Task: estimate the harmonic transition-state theory on rev-vdW-DF2 result for the elementary step RuF5* → RuF4* + F* on CO-covered Ru(0001) with 7.9 preadsorbed CO per nm² (surface cell area 1.02 nm²) (remark: this method missed its lab check on clean surfaces' barriers; may be too fast, as any rise to the separated fragments isn't counted).
Answer: log10 of the forward rate coefficient in s⁻¹ at 200 °C 11.3, log10 of the forward rate coefficient in s⁻¹ at 300 °C 11.7, log10 of the forward rate coefficient in s⁻¹ at 400 °C 11.9 and log₁₀ of the reaction probability per gas-surface collision at 300 °C, without blocking by the layer 0.0

Task: estimate the r²SCAN+rVV10 with HSE06 band edges result for Rh_Ga in GaSb (growth conditions chosen to minimise the dopant's formation energy, chemical potentials of -1.27 eV (Rh) and -0.26 eV (Ga) referenced to the elements) (remark: an unsure finite-size correction; a lower state may be missing; not checked against measurements).
Answer: E_form at the VBM (q = 0) 2.30 eV and formation energy ΔEf with the Fermi level at the center of the bandgap 2.30 eV

Task: estimate the r²SCAN molecular dynamics result for the S primary knock-on atom (PKA) in MoS2 (2H polytype, coordinated by 3 Mo, 150-atom supercell, T = 0 K, r2SCAN+rVV10 lattice parameters, recoil direction about 3° from [10-10] and 65° from the direction to a bonded neighbor, impact parameter 1.4 Å with the Mo atom 3.7 Å ahead, single trajectory at a recoil energy of 15.7 eV).
Answer: PKA displacement at t = 38.71 fs 2.59 Å, PKA displacement at t = 61.2 fs 3.25 Å, PKA displacement at t = 87.09 fs 3.58 Å, PKA displacement at t = 134.46 fs 3.44 Å, PKA displacement at t = 198.56 fs 3.89 Å and PKA displacement at t = 299.13 fs 3.73 Å

Q: What does hybrid DFT (HSE06) give for V_O with added F near the a-HfO2/a-In2O3 interface (2.4 Å from interface 1 on the amorphous In2O3 side) (remark: one site in one model; a lower structure may be missing; not checked against measurements)?
A: The F binding energy relative to interstitial F 5.8 Å into a-In2O3, positive if bound, EF at the VBM of a-In2O3 is 1.21 eV and the fluorine binding energy with respect to interstitial F 5.8 Å into amorphous In2O3 (positive = bound), Fermi level in the middle of the amorphous In2O3 band gap is 1.21 eV.